Calculated properties

With r2SCAN, we obtain for the Cl_i defect in LiNbO3-type LiO3Ta (remark: the guest may have taken a host atom's site) a Bader charge of the Cl atom (defect charge +5) of 1.94 e and a Bader charge of the Cl atom (defect charge +1) of 0.20 e.